Relaxed structures from a DFT study of S substituting for Ru at the coincidence interface of RuAl(110) with O-terminated α-quartz SiO2(0001)

They can include metastable forms and reference structures, such as a clean host or a free molecule. Learned potentials proposed many of the starting structures, and made any amorphous part.

A periodic cell (Al66O72Ru65SSi30), relaxed in r2SCAN with the first 38 atoms held:
234
Lattice="0 8.4365 0 -14.9137 0 0 -0.4803 -0.4658 24.4985" pbc="T T T"
Si -7.204 1.386 21.048
Si -12.244 1.448 21.085
Si -4.684 5.603 21.059
Si -9.737 5.685 21.062
Si -2.287 1.564 21.209
Si -14.626 5.866 21.15
O -5.94 1.934 21.897
O -3.353 5.96 21.913
O -13.342 0.714 22.037
O -10.944 1.733 22.004
O -10.786 4.905 22.041
O -5.75 5.009 22.131
O -13.321 6.007 22.081
O -8.534 6.11 22.073
O -8.107 0.61 22.187
O -1.005 1.626 22.215
O -3.445 1.168 22.319
O -0.766 5.387 22.341
Al -2.356 5.418 23.339
Al -5.171 1.172 23.378
Al -14.395 1.254 23.397
Ru -10.044 3.383 23.498
Ru -6.549 3.363 23.513
Al -11.093 0.989 23.643
Al -8.234 5.227 23.639
Al -11.251 5.661 23.627
Ru -9.485 7.542 23.556
Ru -12.856 7.611 23.581
Ru -3.693 7.573 23.608
Al -8.305 1.555 23.715
Ru -0.801 3.388 23.709
Al -14.129 5.356 23.68
Ru -6.838 7.683 23.672
Al -2.236 1.227 23.808
Ru -3.743 3.349 23.796
Al -5.337 5.646 23.759
Ru -0.823 7.485 23.801
Ru -12.723 3.238 23.884
Ru -6.243 1.726 1.103
Ru -12.247 1.825 1.053
Ru -3.241 5.92 1.112
Ru -9.245 5.968 1.141
Ru -0.343 6.021 1.145
Ru -9.266 1.737 1.182
Ru -0.244 1.711 1.196
Ru -3.337 1.771 1.184
Al -7.771 3.85 1.159
Al -4.844 3.878 1.241
Ru -12.218 5.938 1.181
Ru -6.305 5.975 1.179
Al -10.742 8.057 1.158
Al -4.758 8.064 1.195
Al -1.738 3.831 1.288
Al -13.817 3.907 1.321
Al -10.639 3.888 1.311
Al -13.648 8.071 1.259
Al -7.782 8.079 1.255
Al -1.864 8.116 1.275
Al -13.691 1.747 3.323
Al -7.738 1.738 3.286
Al -1.789 1.746 3.296
Al -10.758 1.762 3.312
Al -4.812 1.763 3.301
Ru -9.223 3.846 3.337
Ru -12.233 3.864 3.338
Ru -6.294 3.876 3.28
Ru -3.288 3.855 3.3
Al -13.723 5.975 3.32
Al -10.725 5.961 3.322
Al -7.792 5.987 3.312
Al -4.755 5.964 3.271
Al -1.799 5.975 3.311
Ru -12.206 8.075 3.311
Ru -9.267 8.088 3.306
Ru -6.259 8.071 3.311
Ru -3.308 8.085 3.31
Ru -0.293 8.078 3.299
Ru -0.303 3.859 3.369
Ru -6.266 1.769 5.416
Ru -3.291 1.764 5.393
Ru -0.291 1.763 5.424
Al -10.783 3.861 5.415
Al -7.72 3.874 5.406
Al -4.777 3.879 5.36
Al -1.822 3.871 5.425
Ru -6.261 5.987 5.401
Ru -3.281 5.993 5.404
Ru -0.309 5.974 5.431
Al -13.756 8.077 5.394
Al -10.696 8.087 5.414
Al -7.783 8.094 5.403
Al -4.773 8.099 5.426
Al -1.776 8.097 5.383
Ru -12.237 1.72 5.465
Ru -9.249 1.781 5.453
Al -13.678 3.87 5.454
Ru -12.226 5.998 5.479
Ru -9.254 5.956 5.468
Al -10.768 1.76 7.533
Al -7.735 1.759 7.512
Al -4.747 1.778 7.536
Al -1.808 1.79 7.475
Ru -9.239 3.888 7.539
Ru -6.258 3.885 7.525
Ru -3.346 3.9 7.493
Ru -0.304 3.875 7.503
Al -13.76 5.944 7.533
Al -7.737 6.033 7.494
Al -4.753 6.034 7.481
Ru -6.283 8.128 7.5
Ru -3.21 8.111 7.487
Al -13.729 1.789 7.551
Al -10.743 5.963 7.584
Al -1.793 5.995 7.556
Ru -12.234 8.065 7.562
Ru -0.261 8.094 7.581
Ru -12.169 3.852 7.695
Ru -9.308 8.09 7.661
Al -1.845 3.976 9.444
Al -4.718 8.227 9.421
Ru -9.272 1.717 9.601
Al -13.927 3.879 9.619
Ru -7.821 4.007 9.565
Ru -6.229 6.038 9.603
Ru -6.263 1.839 9.715
Ru -0.372 1.752 9.655
Al -4.768 3.892 9.661
Ru -12.317 5.902 9.702
Ru -3.353 6.05 9.741
Ru -9.181 6.135 9.731
Ru -13.594 8.065 9.673
Ru -10.972 8.145 9.684
Al -1.793 8.064 9.676
Al -7.604 8.178 9.692
Ru -12.295 1.827 9.847
Ru -3.175 1.818 9.753
Ru -10.41 3.931 9.822
Ru -0.298 5.997 9.792
Al -7.748 2.481 11.525
Ru -12.216 3.617 11.457
Al -4.815 6.719 11.583
Al -4.721 1.577 11.701
Al -1.509 2.555 11.702
Al -1.967 5.642 11.723
Al -10.93 5.892 11.677
Al -14.11 1.062 11.767
Al -7.251 5.573 11.799
Al -10.503 1.688 11.886
Al -13.661 6.249 11.939
S -8.994 6.97 12.034
O -4.764 -0.063 12.61
O -2.262 3.954 12.652
O -7.43 4.051 12.728
O -14.489 7.974 12.807
O -9.02 2.275 12.894
O -13.554 4.568 12.853
O -14.941 2.312 12.957
O -6.113 6.431 12.987
O -12.03 6.61 12.978
O -10.901 0.534 13.117
O -4.537 2.627 13.089
O -1.834 6.617 13.149
Si -3.453 3.57 13.764
Si -5.705 7.785 13.827
Si -14.072 3.405 13.866
Si -8.445 3.461 13.867
Si -0.832 7.625 13.851
Si -11.378 7.739 13.986
O -6.838 0.377 14.346
O -1.678 0.473 14.375
O -9.536 4.494 14.439
O -4.142 4.897 14.368
O -12.92 2.568 14.676
O -14.968 4.233 14.927
O -10.239 6.988 14.903
O -12.46 -0.066 15.02
O -2.696 2.825 14.98
O -7.553 2.849 15.053
O -15.053 6.92 15.128
O -4.872 7.297 15.115
Si -7.093 1.402 15.604
Si -2.086 1.473 15.583
Si -9.65 5.655 15.595
Si -12.345 1.408 15.679
Si -4.434 5.829 15.653
Si -14.648 5.54 15.831
O -10.804 1.703 16.123
O -13.079 5.606 16.187
O -8.159 5.863 16.195
O -5.714 1.6 16.406
O -0.753 1.848 16.398
O -8.293 0.881 16.546
O -3.064 6.017 16.472
O -3.165 0.852 16.614
O -5.622 5.229 16.584
O -10.61 5.148 16.798
O -13.21 1.307 17.037
O -0.573 5.383 17.192
Si -9.706 1.27 17.251
Si -7.061 5.424 17.318
Si -4.544 1.116 17.41
Si -12.08 5.389 17.435
Si -14.708 1.404 17.604
Si -2.103 5.518 17.659
O -10.146 -0.069 18.042
O -4.964 -0.268 18.107
O -7.48 4.055 18.073
O -2.583 4.066 18.143
O -15.242 0.003 18.204
O -9.547 2.499 18.291
O -12.579 4.096 18.268
O -6.992 6.587 18.437
O -12.086 6.666 18.428
O -4.366 2.229 18.576
O -14.698 2.523 18.766
O -2.146 6.596 18.86
Si -8.571 3.477 19.138
Si -6.026 7.629 19.197
Si -11.125 7.742 19.165
Si -3.552 3.435 19.255
Si -13.628 3.567 19.379
Si -1.207 7.792 19.391
O -6.888 0.399 19.81
O -11.991 0.505 19.799
O -4.534 4.567 19.825
O -9.354 4.713 19.817
O -14.498 4.781 19.986
O -2.17 0.456 20.06
O -7.913 2.657 20.352
O -10.317 7.026 20.363
O -5.228 6.972 20.418
O -2.639 2.957 20.508
O -15.118 7.258 20.531
O -12.817 2.868 20.573

A periodic cell (Al66O72Ru65SSi30), relaxed in r2SCAN with the first 38 atoms held:
234
Lattice="0 8.4365 0 -14.9137 0 0 -0.4803 -0.4658 24.4985" pbc="T T T"
Si -7.204 1.386 21.048
Si -12.244 1.448 21.085
Si -4.684 5.603 21.059
Si -9.737 5.685 21.062
Si -2.287 1.564 21.209
Si -14.626 5.866 21.15
O -5.94 1.934 21.897
O -3.353 5.96 21.913
O -13.342 0.714 22.037
O -10.944 1.733 22.004
O -10.786 4.905 22.041
O -5.75 5.009 22.131
O -13.321 6.007 22.081
O -8.534 6.11 22.073
O -8.107 0.61 22.187
O -1.005 1.626 22.215
O -3.445 1.168 22.319
O -0.766 5.387 22.341
Al -2.356 5.418 23.339
Al -5.171 1.172 23.378
Al -14.395 1.254 23.397
Ru -10.044 3.383 23.498
Ru -6.549 3.363 23.513
Al -11.093 0.989 23.643
Al -8.234 5.227 23.639
Al -11.251 5.661 23.627
Ru -9.485 7.542 23.556
Ru -12.856 7.611 23.581
Ru -3.693 7.573 23.608
Al -8.305 1.555 23.715
Ru -0.801 3.388 23.709
Al -14.129 5.356 23.68
Ru -6.838 7.683 23.672
Al -2.236 1.227 23.808
Ru -3.743 3.349 23.796
Al -5.337 5.646 23.759
Ru -0.823 7.485 23.801
Ru -12.723 3.238 23.884
Ru -6.246 1.724 1.105
Ru -12.25 1.821 1.057
Ru -3.243 5.917 1.11
Ru -9.248 5.964 1.137
Ru -0.347 6.016 1.142
Ru -9.268 1.732 1.184
Ru -0.243 1.708 1.199
Ru -3.338 1.769 1.185
Al -7.774 3.847 1.16
Al -4.844 3.874 1.242
Ru -12.22 5.933 1.179
Ru -6.305 5.971 1.176
Al -10.746 8.056 1.159
Al -4.762 8.062 1.194
Al -1.74 3.826 1.291
Al -13.82 3.901 1.323
Al -10.643 3.88 1.313
Al -13.651 8.067 1.26
Al -7.782 8.075 1.253
Al -1.865 8.113 1.274
Al -13.692 1.737 3.342
Al -7.749 1.732 3.297
Al -1.786 1.74 3.303
Al -10.765 1.752 3.324
Al -4.819 1.755 3.305
Ru -12.241 3.848 3.344
Ru -9.23 3.836 3.338
Ru -3.29 3.847 3.307
Ru -6.296 3.866 3.28
Al -13.733 5.968 3.31
Al -10.732 5.952 3.31
Al -7.793 5.978 3.297
Al -4.756 5.959 3.265
Al -1.806 5.969 3.303
Ru -12.21 8.068 3.312
Ru -9.268 8.082 3.303
Ru -6.266 8.067 3.312
Ru -3.312 8.083 3.304
Ru -0.298 8.073 3.298
Ru -0.306 3.85 3.375
Ru -0.285 1.748 5.449
Ru -6.275 1.759 5.425
Ru -3.294 1.761 5.392
Al -10.799 3.851 5.415
Al -7.72 3.861 5.398
Al -4.79 3.871 5.369
Al -1.816 3.859 5.444
Ru -9.253 5.944 5.437
Ru -12.237 5.972 5.449
Ru -6.264 5.983 5.382
Ru -3.286 5.981 5.399
Ru -0.328 5.966 5.419
Al -13.762 8.061 5.39
Al -10.699 8.064 5.409
Al -7.791 8.091 5.407
Al -4.771 8.093 5.419
Al -1.791 8.091 5.372
Ru -12.235 1.701 5.517
Ru -9.271 1.767 5.484
Al -13.693 3.853 5.465
Al -7.74 6.015 7.449
Al -7.738 1.733 7.548
Al -4.743 1.775 7.531
Al -1.821 1.793 7.472
Ru -9.264 3.817 7.507
Ru -6.286 3.874 7.543
Ru -3.355 3.897 7.501
Ru -0.295 3.858 7.54
Al -13.8 5.936 7.476
Al -10.724 5.936 7.507
Al -4.764 6.019 7.464
Ru -12.254 8.019 7.537
Ru -6.278 8.116 7.495
Ru -3.213 8.101 7.488
Al -13.7 1.791 7.626
Al -1.802 5.983 7.555
Ru -0.284 8.102 7.57
Al -10.789 1.738 7.661
Ru -12.174 3.865 7.734
Ru -9.316 8.081 7.656
Al -4.712 8.237 9.425
Ru -7.89 4.007 9.55
Al -1.859 4.011 9.455
Ru -12.366 5.963 9.581
Ru -6.25 6.013 9.578
Ru -9.195 6.123 9.604
Ru -13.622 8.179 9.616
Ru -9.205 1.718 9.714
Ru -0.406 1.776 9.688
Ru -6.21 1.855 9.707
Al -13.891 3.877 9.706
Al -4.758 3.888 9.674
Al -1.799 8.047 9.68
Ru -11.047 8.197 9.711
Al -7.536 8.192 9.685
Ru -3.146 1.82 9.756
Ru -10.493 3.954 9.772
Ru -0.284 6.009 9.763
Ru -3.4 6.059 9.751
Ru -12.285 1.925 10.137
Ru -9.243 7.696 11.45
Al -7.587 2.56 11.562
Al -10.911 5.87 11.573
Al -4.926 6.713 11.586
Al -4.703 1.561 11.696
Al -1.504 2.615 11.728
Al -2.003 5.679 11.718
Al -7.547 5.799 11.747
Al -14.141 1.105 11.796
S -11.537 3.406 11.88
Al -13.699 6.321 11.931
Al -10.184 1.631 11.995
O -4.763 -0.074 12.62
O -2.289 3.992 12.665
O -7.466 4.229 12.676
O -14.521 7.989 12.774
O -14.923 2.4 12.944
O -13.913 4.857 12.92
O -11.996 6.6 12.903
O -8.774 2.265 13.001
O -6.336 6.582 12.952
O -10.363 0.244 13.074
O -4.551 2.627 13.077
O -1.869 6.65 13.143
Si -14.133 3.574 13.845
Si -3.49 3.59 13.759
Si -0.85 7.638 13.844
Si -5.764 7.846 13.824
Si -8.322 3.558 13.891
Si -11.277 7.665 13.925
O -4.211 4.915 14.338
O -6.822 0.503 14.352
O -1.664 0.515 14.357
O -9.504 4.471 14.482
O -12.913 2.73 14.598
O -12.371 0.139 14.689
O -2.746 2.844 14.981
O -10.315 6.909 14.989
O -7.375 3.015 15.071
O -15.003 4.202 15.069
O -15.056 6.941 15.115
O -4.958 7.288 15.103
Si -12.361 1.519 15.548
Si -7.07 1.518 15.615
Si -2.122 1.489 15.571
Si -4.475 5.837 15.642
Si -9.66 5.6 15.656
Si -14.663 5.573 15.859
O -10.849 1.775 16.101
O -13.086 5.665 16.207
O -8.178 5.866 16.247
O -0.835 1.873 16.439
O -3.088 6.017 16.439
O -8.339 1.02 16.474
O -5.731 1.628 16.483
O -3.208 0.82 16.566
O -5.63 5.226 16.604
O -10.623 5.079 16.841
O -13.275 1.25 16.853
Si -9.748 1.33 17.222
O -0.585 5.485 17.23
Si -7.063 5.414 17.346
Si -4.537 1.109 17.43
Si -12.091 5.393 17.449
Si -14.715 1.386 17.555
Si -2.131 5.559 17.652
O -10.155 -0.032 18.001
O -4.958 -0.279 18.118
O -7.482 4.039 18.088
O -2.578 4.098 18.148
O -15.23 -0.013 18.182
O -9.588 2.524 18.298
O -12.602 4.103 18.271
O -12.063 6.674 18.433
O -6.989 6.576 18.466
O -4.309 2.212 18.593
O -14.644 2.481 18.737
O -2.205 6.643 18.849
Si -8.586 3.474 19.146
Si -6.022 7.627 19.209
Si -11.1 7.76 19.152
Si -3.53 3.446 19.262
Si -13.633 3.557 19.385
Si -1.209 7.798 19.371
O -6.884 0.404 19.808
O -11.977 0.515 19.792
O -4.533 4.564 19.827
O -9.356 4.715 19.82
O -2.151 0.477 20.047
O -14.516 4.756 20.001
O -10.286 7.037 20.344
O -7.932 2.646 20.355
O -5.226 6.978 20.433
O -2.622 2.971 20.52
O -15.124 7.243 20.506
O -12.816 2.87 20.581

A periodic cell (Al66O72Ru65SSi30), relaxed in r2SCAN with the first 38 atoms held:
234
Lattice="0 8.4365 0 -14.9137 0 0 -0.4803 -0.4658 24.4985" pbc="T T T"
Si -7.204 1.386 21.048
Si -12.244 1.448 21.085
Si -4.684 5.603 21.059
Si -9.737 5.685 21.062
Si -2.287 1.564 21.209
Si -14.626 5.866 21.15
O -5.94 1.934 21.897
O -3.353 5.96 21.913
O -13.342 0.714 22.037
O -10.944 1.733 22.004
O -10.786 4.905 22.041
O -5.75 5.009 22.131
O -13.321 6.007 22.081
O -8.534 6.11 22.073
O -8.107 0.61 22.187
O -1.005 1.626 22.215
O -3.445 1.168 22.319
O -0.766 5.387 22.341
Al -2.356 5.418 23.339
Al -5.171 1.172 23.378
Al -14.395 1.254 23.397
Ru -10.044 3.383 23.498
Ru -6.549 3.363 23.513
Al -11.093 0.989 23.643
Al -8.234 5.227 23.639
Al -11.251 5.661 23.627
Ru -9.485 7.542 23.556
Ru -12.856 7.611 23.581
Ru -3.693 7.573 23.608
Al -8.305 1.555 23.715
Ru -0.801 3.388 23.709
Al -14.129 5.356 23.68
Ru -6.838 7.683 23.672
Al -2.236 1.227 23.808
Ru -3.743 3.349 23.796
Al -5.337 5.646 23.759
Ru -0.823 7.485 23.801
Ru -12.723 3.238 23.884
Ru -6.248 1.722 1.107
Ru -12.247 1.82 1.053
Ru -3.247 5.912 1.111
Ru -9.247 5.964 1.14
Ru -0.348 6.015 1.141
Ru -9.264 1.732 1.183
Ru -0.249 1.705 1.193
Ru -3.345 1.767 1.183
Al -7.773 3.847 1.165
Al -4.854 3.873 1.25
Ru -12.219 5.932 1.177
Ru -6.305 5.97 1.181
Al -10.743 8.054 1.158
Al -4.764 8.058 1.201
Al -1.743 3.824 1.291
Al -13.818 3.899 1.325
Al -10.638 3.881 1.316
Al -13.652 8.066 1.256
Al -7.781 8.073 1.26
Al -1.872 8.109 1.275
Al -13.696 1.739 3.306
Al -7.742 1.724 3.299
Al -1.801 1.734 3.288
Al -10.756 1.751 3.306
Al -4.831 1.753 3.31
Ru -3.299 3.842 3.305
Ru -12.23 3.853 3.344
Ru -6.311 3.864 3.301
Al -13.735 5.963 3.303
Al -10.725 5.951 3.313
Al -7.787 5.979 3.308
Al -4.769 5.951 3.28
Al -1.811 5.963 3.304
Ru -12.212 8.063 3.305
Ru -9.271 8.079 3.309
Ru -6.265 8.062 3.326
Ru -3.317 8.073 3.315
Ru -0.301 8.067 3.297
Ru -9.224 3.838 3.354
Ru -0.311 3.847 3.37
Ru -12.246 1.699 5.431
Ru -3.307 1.74 5.384
Ru -0.299 1.746 5.403
Al -4.789 3.861 5.379
Al -1.841 3.851 5.427
Ru -9.25 5.943 5.449
Ru -12.244 5.983 5.439
Ru -6.276 5.958 5.424
Ru -3.286 5.975 5.405
Ru -0.323 5.955 5.418
Al -13.768 8.059 5.396
Al -10.709 8.068 5.416
Al -7.787 8.079 5.421
Al -4.788 8.076 5.436
Al -1.776 8.078 5.388
Ru -9.257 1.766 5.461
Ru -6.283 1.76 5.454
Al -10.771 3.85 5.456
Al -13.688 3.852 5.459
Al -7.744 3.853 5.467
Al -1.818 1.765 7.429
Al -10.814 1.729 7.513
Al -4.735 1.741 7.535
Al -13.759 1.769 7.53
Ru -3.365 3.871 7.51
Ru -0.333 3.854 7.497
Al -13.793 5.933 7.508
Al -10.737 5.985 7.476
Al -7.771 6.001 7.508
Al -4.754 6.002 7.476
Ru -12.294 8.061 7.543
Ru -6.286 8.102 7.533
Ru -3.208 8.078 7.489
Al -7.787 1.732 7.566
Ru -6.28 3.842 7.603
Ru -12.252 3.855 7.614
Al -1.799 5.967 7.561
Ru -9.324 8.094 7.622
Ru -0.265 8.064 7.6
Ru -9.286 3.842 7.679
Al -1.856 3.971 9.443
Al -4.67 8.19 9.431
Ru -0.43 1.713 9.634
Al -13.931 3.795 9.617
Ru -12.238 5.802 9.59
Ru -9.216 5.993 9.627
Ru -6.196 5.999 9.603
Al -7.646 8.105 9.636
Ru -9.383 1.729 9.674
Ru -6.193 1.758 9.738
Al -4.731 3.84 9.704
Ru -13.559 7.95 9.714
Al -1.774 7.984 9.686
Ru -10.976 8.052 9.717
Ru -12.342 1.718 9.764
Ru -3.115 1.786 9.757
S -9.915 3.891 9.828
Ru -7.572 3.885 9.768
Ru -0.281 5.915 9.832
Ru -3.373 6.018 9.777
Ru -11.708 3.608 11.102
Ru -9.251 7.936 11.533
Al -7.783 1.731 11.551
Al -10.812 6.122 11.619
Al -4.837 6.731 11.621
Al -14.21 1.004 11.713
Al -4.603 1.552 11.722
Al -1.459 2.649 11.72
Al -1.941 5.686 11.77
Al -13.507 5.896 11.769
Al -7.609 5.987 11.77
Al -10.42 1.766 12.143
O -13.15 4.301 12.633
O -4.618 -0.044 12.664
O -2.257 4.003 12.678
O -7.702 4.617 12.833
O -14.895 2.395 12.871
O -12.047 6.598 12.935
O -6.26 6.693 12.877
O -14.577 8.182 12.889
O -8.827 2.339 12.958
O -4.501 2.64 13.084
O -10.509 0.338 13.182
O -1.853 6.685 13.178
Si -13.909 3.4 13.74
Si -3.464 3.624 13.771
Si -5.694 7.904 13.815
Si -8.368 3.633 13.857
Si -0.869 7.728 13.87
Si -11.315 7.624 13.989
O -6.778 0.559 14.296
O -4.209 4.957 14.305
O -1.767 0.555 14.397
O -12.884 2.524 14.646
O -9.635 4.289 14.631
O -14.768 4.419 14.654
O -12.385 -0.051 14.919
O -10.257 6.833 14.925
O -2.722 2.936 15.033
O -7.346 3.042 14.974
O -4.968 7.311 15.123
O -15.082 7.031 15.165
Si -7.039 1.576 15.566
Si -2.113 1.561 15.607
Si -4.481 5.85 15.631
Si -12.334 1.38 15.666
Si -9.678 5.53 15.678
Si -14.62 5.613 15.746
O -10.82 1.699 16.143
O -13.077 5.689 16.214
O -8.181 5.812 16.228
O -5.692 1.67 16.432
O -0.755 1.928 16.392
O -3.098 6.021 16.432
O -8.282 1.048 16.458
O -5.626 5.219 16.59
O -3.161 0.92 16.658
O -10.628 5.134 16.921
O -13.239 1.243 16.987
O -0.614 5.267 17.032
Si -9.685 1.304 17.239
Si -7.06 5.404 17.332
Si -4.55 1.146 17.442
Si -12.111 5.425 17.48
Si -14.722 1.406 17.579
Si -2.108 5.49 17.584
O -10.087 -0.057 18.029
O -4.978 -0.258 18.096
O -7.459 4.036 18.1
O -2.607 4.056 18.113
O -0.361 0.012 18.171
O -9.556 2.512 18.305
O -12.63 4.126 18.283
O -6.99 6.578 18.442
O -12.094 6.714 18.454
O -4.384 2.221 18.64
O -14.683 2.494 18.767
O -2.096 6.567 18.793
Si -8.57 3.477 19.151
Si -6.028 7.628 19.194
Si -11.084 7.769 19.158
Si -3.544 3.44 19.26
Si -13.65 3.56 19.395
Si -1.21 7.782 19.368
O -6.893 0.397 19.81
O -11.949 0.538 19.787
O -4.522 4.572 19.83
O -9.35 4.717 19.821
O -14.534 4.762 19.998
O -2.173 0.434 20.071
O -7.924 2.655 20.369
O -10.296 7.035 20.358
O -5.223 6.974 20.413
O -2.611 2.96 20.499
O -15.11 7.25 20.503
O -12.828 2.87 20.587

A periodic cell (Al66O72Ru65SSi30), relaxed in r2SCAN with the first 38 atoms held:
234
Lattice="0 8.4365 0 -14.9137 0 0 -0.4803 -0.4658 24.4985" pbc="T T T"
Si -7.204 1.386 21.048
Si -12.244 1.448 21.085
Si -4.684 5.603 21.059
Si -9.737 5.685 21.062
Si -2.287 1.564 21.209
Si -14.626 5.866 21.15
O -5.94 1.934 21.897
O -3.353 5.96 21.913
O -13.342 0.714 22.037
O -10.944 1.733 22.004
O -10.786 4.905 22.041
O -5.75 5.009 22.131
O -13.321 6.007 22.081
O -8.534 6.11 22.073
O -8.107 0.61 22.187
O -1.005 1.626 22.215
O -3.445 1.168 22.319
O -0.766 5.387 22.341
Al -2.356 5.418 23.339
Al -5.171 1.172 23.378
Al -14.395 1.254 23.397
Ru -10.044 3.383 23.498
Ru -6.549 3.363 23.513
Al -11.093 0.989 23.643
Al -8.234 5.227 23.639
Al -11.251 5.661 23.627
Ru -9.485 7.542 23.556
Ru -12.856 7.611 23.581
Ru -3.693 7.573 23.608
Al -8.305 1.555 23.715
Ru -0.801 3.388 23.709
Al -14.129 5.356 23.68
Ru -6.838 7.683 23.672
Al -2.236 1.227 23.808
Ru -3.743 3.349 23.796
Al -5.337 5.646 23.759
Ru -0.823 7.485 23.801
Ru -12.723 3.238 23.884
Ru -6.241 1.719 1.101
Ru -12.249 1.819 1.052
Ru -3.237 5.912 1.111
Ru -9.246 5.961 1.138
Ru -0.343 6.013 1.15
Ru -9.264 1.729 1.18
Ru -0.244 1.705 1.199
Ru -3.334 1.762 1.186
Al -7.768 3.844 1.16
Al -4.84 3.869 1.246
Ru -12.221 5.931 1.18
Ru -6.301 5.967 1.177
Al -10.741 8.052 1.158
Al -4.759 8.056 1.198
Al -1.741 3.821 1.298
Al -13.818 3.899 1.326
Al -10.638 3.878 1.313
Al -13.649 8.064 1.264
Al -7.781 8.069 1.259
Al -1.856 8.109 1.279
Al -13.697 1.732 3.326
Al -10.762 1.744 3.302
Al -7.732 1.718 3.273
Al -4.809 1.743 3.301
Al -1.783 1.729 3.307
Ru -12.232 3.845 3.34
Ru -9.216 3.828 3.338
Ru -3.289 3.837 3.319
Ru -6.292 3.856 3.289
Al -10.73 5.941 3.312
Al -4.75 5.947 3.265
Al -13.728 5.957 3.328
Al -7.785 5.969 3.297
Al -1.792 5.959 3.322
Ru -12.202 8.057 3.319
Ru -9.272 8.067 3.313
Ru -6.261 8.052 3.319
Ru -3.306 8.067 3.303
Ru -0.282 8.062 3.314
Ru -0.304 3.843 3.38
Ru -6.266 1.73 5.415
Ru -3.295 1.748 5.399
Ru -9.232 1.755 5.42
Al -10.768 3.835 5.414
Al -7.709 3.846 5.428
Al -4.805 3.85 5.394
Al -1.808 3.846 5.445
Ru -9.243 5.92 5.428
Ru -6.257 5.965 5.387
Ru -3.285 5.954 5.405
Al -13.717 8.051 5.435
Al -7.792 8.061 5.427
Al -4.753 8.068 5.42
Al -1.804 8.074 5.367
Ru -12.238 1.702 5.455
Ru -0.283 1.725 5.454
Al -13.684 3.848 5.463
Ru -12.223 5.968 5.464
Ru -0.305 5.972 5.466
Al -10.709 8.058 5.453
Al -10.751 1.748 7.464
Al -7.721 1.718 7.518
Al -4.753 1.743 7.539
Al -1.824 1.775 7.484
Ru -3.364 3.863 7.504
Ru -0.297 3.851 7.532
Al -13.709 5.924 7.548
Al -10.709 5.916 7.498
Al -7.723 5.976 7.469
Al -4.767 5.981 7.479
Ru -6.252 8.079 7.492
Ru -3.208 8.075 7.501
Al -13.679 1.755 7.582
Ru -9.205 3.824 7.567
Ru -6.302 3.837 7.608
Al -1.818 5.946 7.564
Ru -9.239 8.068 7.603
Ru -0.301 8.073 7.556
Ru -12.141 3.831 7.657
Ru -12.18 8.048 7.693
Al -1.891 3.94 9.447
Al -4.724 8.18 9.433
Ru -9.331 1.607 9.57
Al -13.818 3.828 9.576
Ru -6.252 5.926 9.607
Ru -9.201 5.971 9.604
Al -7.521 8.059 9.649
Ru -6.242 1.779 9.731
Ru -0.389 1.768 9.666
Ru -7.917 3.831 9.716
Al -4.755 3.835 9.703
Ru -12.24 5.926 9.684
Ru -13.926 8.025 9.702
Al -1.798 8.023 9.684
Ru -3.174 1.774 9.777
Ru -10.456 3.814 9.813
Ru -0.311 5.903 9.814
Ru -3.39 6.022 9.77
S -11.447 8.028 9.833
Ru -12.253 1.653 9.886
Ru -9.55 7.866 11.12
Al -7.854 1.618 11.531
Ru -12.273 3.593 11.5
Al -4.906 6.697 11.607
Al -4.683 1.554 11.73
Al -1.568 2.567 11.717
Al -10.832 5.671 11.726
Al -14.099 1.133 11.806
Al -2.008 5.64 11.751
Al -7.619 6.017 11.76
Al -13.594 6.207 11.927
Al -10.539 1.888 11.994
O -4.671 -0.058 12.656
O -2.308 3.979 12.666
O -7.769 4.613 12.765
O -14.465 8.046 12.825
O -10.534 0.347 12.937
O -8.919 2.331 12.88
O -13.587 4.619 12.892
O -11.971 6.592 12.932
O -6.294 6.659 12.916
O -14.995 2.37 12.968
O -4.577 2.644 13.095
O -1.783 6.636 13.145
Si -8.425 3.616 13.784
Si -3.505 3.598 13.77
Si -0.812 7.673 13.846
Si -5.721 7.885 13.824
Si -14.127 3.456 13.886
Si -11.241 7.701 13.894
O -6.813 0.534 14.302
O -4.2 4.944 14.334
O -1.695 0.508 14.362
O -9.662 4.339 14.564
O -12.981 2.622 14.707
O -12.315 0.053 14.804
O -10.174 6.921 14.847
O -7.405 3.021 14.9
O -15.015 4.29 14.947
O -2.746 2.859 14.989
O -15.037 6.99 15.142
O -4.971 7.306 15.125
Si -7.078 1.58 15.543
Si -12.359 1.436 15.638
Si -2.124 1.498 15.572
Si -9.666 5.586 15.614
Si -4.48 5.851 15.646
Si -14.67 5.597 15.844
O -10.859 1.772 16.152
O -13.099 5.646 16.209
O -8.168 5.813 16.188
O -8.325 1.074 16.442
O -5.732 1.691 16.417
O -0.804 1.876 16.408
O -3.095 6.035 16.445
O -3.211 0.854 16.582
O -5.624 5.219 16.604
O -13.271 1.167 16.938
O -10.627 5.204 16.854
Si -9.721 1.332 17.233
O -0.604 5.444 17.2
Si -7.072 5.407 17.319
Si -4.574 1.14 17.399
Si -12.104 5.428 17.46
Si -14.733 1.376 17.571
Si -2.143 5.54 17.645
O -10.121 -0.04 18.005
O -5.014 -0.251 18.073
O -7.479 4.037 18.079
O -2.604 4.079 18.123
O -0.38 -0.005 18.188
O -9.576 2.52 18.317
O -12.587 4.125 18.283
O -7.014 6.579 18.432
O -12.102 6.714 18.44
O -4.355 2.217 18.589
O -14.651 2.497 18.728
O -2.203 6.603 18.861
Si -8.573 3.479 19.149
Si -11.094 7.769 19.148
Si -6.043 7.624 19.184
Si -3.546 3.435 19.253
Si -13.63 3.563 19.381
Si -1.237 7.781 19.386
O -6.899 0.391 19.814
O -11.957 0.532 19.788
O -4.533 4.553 19.838
O -9.347 4.717 19.823
O -14.517 4.761 19.997
O -2.183 0.447 20.072
O -10.295 7.03 20.34
O -7.915 2.656 20.359
O -5.223 6.964 20.391
O -2.615 2.957 20.494
O -15.126 7.244 20.507
O -12.825 2.868 20.581
